We ran HSE on Ti8Sn16O47S (Amm2) and found that its magnetic moment is 0.00 μB per atom.